Calculated properties

Formula	Symmetry	Case	Method	Remark	Binding-energy shift of the B 1s photoemission peak from its position in the defect-free material [eV]
BN	F-43m	C on N's site next to C on N's site, charge 0, atom: B with 2 N at 1.51 Å and 2 C at 1.63 Å, 1.6 Å from the defect	PBEsol ΔSCF on r²SCAN geometries	such values missed their lab check, which had only other elements; less sure, as charge may have moved towards the hole	-1.27